DFT results

According to HSE06 fit to orders, Monte Carlo, Cu4Fe2O5 (C2) (transition: Néel) has a Néel temperature by the fit to orders in HSE06 of 326 K.

At the r2SCAN+rVV10 level, CrFe3As3 (P6_3/mmc) shows a volume of 15.1 Å³ per atom.

At the r2SCAN+rVV10 level, RhGa3P2 (P63/mmc) shows a volume of 16.9 Å³ per atom.

According to r2SCAN+rVV10, Fe2ScSbS5 (P21/c) has a largest atomic moment of 3.39 μB, a magnetisation of 0.00 T and a lead of parallel spins over the best other order of -63 meV per magnetic atom.